First-principles data

Crystal, Space group, Method, DOS near EF (about ±0.2 eV) [states/eV per atom], Fermi velocity averaged over the Fermi surface [10⁵ m/s]
MoCu, #51, DFT-PBEsol, 0.738, 3.785